First-principles data

1. intermetallic Th2OsInPb in No. 11, Os-189 Mossbauer data: DFT-r2SCAN quadrupole coupling (Os) -27.42 mm/s, field gradient Vzz (Os) -38.5 ×10²¹ V/m², field gradient's asymmetry (Os) 0.65
2. calcium zinc osmium oxide (Ca2ZnOsO6) in No. 14, Os-189 Mossbauer data: DFT-r2SCAN quadrupole coupling (Os) -9.52 mm/s, field gradient Vzz (Os) -13.4 ×10²¹ V/m², field gradient's asymmetry (Os) 0.54
3. scandium cobalt antimonide (Sc4CoSb) in No. 15, Sb-121 Mossbauer data: DFT-r2SCAN quadrupole coupling (Sb) -5.41 mm/s, field gradient Vzz (Sb) 12.3 ×10²¹ V/m², field gradient's asymmetry (Sb) 0.20
4. NaLiOsCl6 in P-31c, 189Os Mössbauer spectrum: DFT-r2SCAN quadrupole coupling (Os) 27.23 mm/s, field gradient Vzz (Os) 38.2 ×10²¹ V/m², field gradient's asymmetry (Os) 0.07
5. strontium osmium oxide (Sr3Os2O9) in No. 166, Os-189 Mossbauer data: DFT-r2SCAN quadrupole coupling (Os) 0.35 mm/s
6. K2OsBr6 (potassium hexabromoosmate) in No. 139, Os-189 Mossbauer data: r2SCAN+rVV10 quadrupole coupling (Os) 23.65 mm/s, field gradient Vzz (Os) 33.2 ×10²¹ V/m², field gradient's asymmetry (Os) 0.00
7. intermetallic Ti5Os2 in No. 166, Os-189 Mossbauer data: DFT-r2SCAN quadrupole coupling (Os) -0.65 mm/s, field gradient Vzz (Os) -0.91 ×10²¹ V/m², field gradient's asymmetry (Os) 0.00
8. lithium gadolinium osmium oxide (LiGd2OsO6) in No. 14, Os-189 Mossbauer data: DFT-r2SCAN quadrupole coupling (Os) 2.14 mm/s, field gradient Vzz (Os) 3.01 ×10²¹ V/m², field gradient's asymmetry (Os) 0.58
9. Tl2CaOsO6 in C2/m, 189Os Mössbauer spectrum: DFT-r2SCAN quadrupole coupling (Os) -0.15 mm/s, field gradient Vzz (Os) -0.21 ×10²¹ V/m², field gradient's asymmetry (Os) 0.97
10. KNaOsCl6 in P312, 189Os Mössbauer spectrum: r2SCAN+rVV10 quadrupole coupling (Os) -25.75 mm/s, field gradient Vzz (Os) -36.2 ×10²¹ V/m², field gradient's asymmetry (Os) 0.83
11. OsOCl2 in Immm, 189Os Mössbauer spectrum: r2SCAN+rVV10 quadrupole coupling (Os) -25.37 mm/s, field gradient Vzz (Os) -35.6 ×10²¹ V/m², field gradient's asymmetry (Os) 0.20
12. OsTlH2Br8 in No. 12, Os-189 Mossbauer data: r2SCAN+rVV10 quadrupole coupling (Os) 2.59 mm/s, field gradient Vzz (Os) 3.63 ×10²¹ V/m², field gradient's asymmetry (Os) 0.04
13. intermetallic Er3Os in No. 62, Os-189 Mossbauer data: DFT-r2SCAN quadrupole coupling (Os) 9.74 mm/s, field gradient Vzz (Os) 13.7 ×10²¹ V/m², field gradient's asymmetry (Os) 0.19
14. Tm2OsB6 in Pbam, 189Os Mössbauer spectrum: DFT-r2SCAN quadrupole coupling (Os) 4.46 mm/s, field gradient Vzz (Os) 6.26 ×10²¹ V/m², field gradient's asymmetry (Os) 0.79
15. barium osmium oxide (BaOs2O6) in No. 162, Os-189 Mossbauer data: DFT-r2SCAN quadrupole coupling (Os) 10.74 mm/s, field gradient Vzz (Os) 15.1 ×10²¹ V/m², field gradient's asymmetry (Os) 0.00
16. bismuth aluminum osmium oxide (BiAlOsO6) in No. 149, Os-189 Mossbauer data: DFT-r2SCAN quadrupole coupling (Os) -6.54 mm/s, field gradient Vzz (Os) -9.18 ×10²¹ V/m², field gradient's asymmetry (Os) 0.72